DFT results

Within r2SCAN, a neutral missing nitrogen atom (next to 3 Ta and 3 W) in Ta₂WCN₂ [P3m1] (24 atoms per supercell) is found to have a mean outward relaxation of the nearest neighbours around the defect of 0.003 Å and a maximum atomic displacement in the host lattice of 0.028 Å.

Within LDA, LaNiIn [P31m] is found to have a density of states N(E) averaged over approximately E_F ± 0.4 eV of 0.731 states/eV per atom.

An arsenic-on-tin substitution (next to 1 Bi and 5 Sb) in Sn₅BiSb₄ [Fmmm] (1 out of 15) was studied in PBEsol, where its substitution energy E_sub equals 0.29 eV.

Within PBEsol, the (100) surface of Zr4N5 [I4/m] (10.8 Å film) is found to have a surface formation energy of 1.52 J m-2.